Calculated properties

diffusion of the Ta vacancy along the Σ7 (21-30) twin boundary in WC-type TaN by r2SCAN meta-GGA (remark: not checked against measurements) => E_segr vs the same defect in bulk TaN (<0 = bound) -0.03 eV